{"formula": "TiTaRu4Al2", "sg": "P4/mmm", "xc": "GAM", "average volume per atom [Å^3/atom]": 14.3}
{"formula": "NaCl-type strontium monoxide", "case": "uniaxially strained by +0.5% along [110]", "xc": "PBEsol", "lowest zone-center optical phonon frequency (negative if imaginary) [1/cm]": 200.3}
{"formula": "Mo2O3 (dimolybdenum trioxide)", "sg": "R-3c", "xc": "r2SCAN", "lowest zone-center optical phonon frequency (negative if imaginary) [1/cm]": 237.0}
{"formula": "Pd2P", "sg": "Fm-3m", "xc": "HSE06", "DOS near E_F (about ±0.2 eV) [states/eV per atom]": 0.503, "⟨v_F⟩ [10⁵ m/s]": 7.888}
{"formula": "W6GeSi", "sg": "Pm-3", "xc": "rMS-RPBEl", "calculated E_gap [eV]": 0.00}
{"formula": "Pt2MgSi2", "sg": "C2/m", "xc": "PBEsol", "Debye temperature Θ_D from the average sound velocity [K]": 322.4}
{"formula": "CMo2", "sg": "P-3m1", "xc": "HSEsol", "DOS near E_F (about ±0.4 eV) [states/eV per atom]": 0.395, "largest normal-mode wavenumber at the simulation cell's Brillouin-zone center [1/cm]": 688.9}
{"formula": "IrNiRu2Sr2As4", "sg": "C222", "case": "biaxially strained by -2.4% in the (010) plane", "xc": "r2SCAN", "average volume per atom [Å^3/atom]": 19.3}
{"formula": "In6PSb5", "sg": "P3m1", "xc": "PBEsol", "formation energy per atom [eV atom⁻¹]": -0.05}
{"formula": "HfCu2BaS4", "sg": "I222", "case": "uniaxially strained by -1.2% along [100]", "xc": "r2SCAN", "longest Hf bond length in the first coordination shell [Å]": 2.402, "mean transverse normal strain [%]": 0.441}
{"formula": "MoWNbS6", "sg": "Cm", "xc": "HSE06+D3(BJ)", "DOS near E_F (about ±0.4 eV) [states/eV per atom]": 0.218, "E_mix (ref. W2MoS6 and Nb2MoS6, both Cm) [meV per atom]": 10.47}
{"formula": "Tl2YLaTe2S2", "sg": "P2/m", "xc": "PET-MAD-S 1.6 (machine-learned potential)", "bulk modulus B [GPa]": 32}
{"formula": "Cu3Pt", "sg": "R-3m", "xc": "PET-OMat-S (machine-learned potential)", "lowest zone-center optical phonon frequency (negative if imaginary) [1/cm]": 64.87}
{"formula": "Al2Ni2Co4Nb3Ti", "sg": "Cm", "xc": "LDA", "remark": "doubtful: it includes the strain energy of another functional's geometry", "formation energy per atom [eV atom⁻¹]": -0.33}
{"formula": "Sb", "sg": "I4/mmm", "xc": "HSE06", "DOS near E_F (about ±0.2 eV) [states/eV per atom]": 0.582, "⟨v_F⟩ [10⁵ m/s]": 16.10}
{"formula": "CaSr2O3", "sg": "P-3m1", "case": "biaxially strained by +1% in the (0001) plane", "xc": "r2SCAN", "lowest zone-center optical phonon frequency (negative if imaginary) [1/cm]": 99.60, "direction-averaged lattice contribution to the thermal conductivity at 300 K [W/mK]": 7.093, "κ_lat ⊥ c at 300 K [W/mK]": 7.168, "c-axis phonon thermal conductivity κ_ph at T = 300 K [W/mK]": 6.942, "κ_l,avg (300 K, no isotope scattering) [W/mK]": 7.118}
{"formula": "Pt2HfSe5Te", "sg": "Cm", "xc": "optB88-vdW", "calculated E_gap [eV]": 0.43}
{"formula": "CaHfGeO5", "sg": "C2/c", "case": "+1% biaxial strain in the (001) plane", "xc": "r2SCAN", "ΔE vs. the undeformed cell [meV per atom]": 1.770, "⟨σ_∥⟩ (tension positive) [GPa]": 2.111}
{"formula": "CuNbO3", "sg": "C2/m", "case": "-3% biaxial strain in the (100) plane", "xc": "r2SCAN", "remark": "doubtful", "static dielectric constant": 19.7}
{"formula": "Ti3ZrN4", "sg": "Pmmm", "xc": "PBEsol", "ρ(300 K) [micro-ohm cm]": 19.7}
{"formula": "Ba2P2O7", "sg": "C2/m", "xc": "BEEF-vdW", "lowest zone-center optical phonon frequency (negative if imaginary) [1/cm]": -50.30}
{"formula": "Sc2O2Se", "sg": "P-3m1", "xc": "r2SCAN", "lowest zone-center optical phonon frequency (negative if imaginary) [1/cm]": 149.6}
{"formula": "InGa2B2Sb5", "sg": "R3m", "xc": "HSE06", "remark": "doubtful", "calculated smallest direct gap [eV]": 0.281}
{"formula": "Cu4PtTa", "sg": "F-43m", "xc": "PBEsol", "remark": "without LO-TO splitting", "top zone-centre optical mode [1/cm]": 393}